DFT results

| compound | system | functional | remark | BE(C 1s) relative to E_vac of the surface prior to adsorption (single-line experimental calibration) [eV] |
|---|---|---|---|---|
| α-quartz SiO2(0001) with 9.7 geminal silanols per nm² | C atom (in C12H31N4W; bonded to 3 H and N; C-N 1.45 Å; one of 2 alike) of reacted W(NtBu)2(NMe2)2 (turned into C12H31N4W (with H from the slab, on O)), coverage 0.70 per nm² | HSE06 ΔSCF on r²SCAN+rVV10 geometries | its lab check passed, but had no case like this; other products may be lower | 290.59 |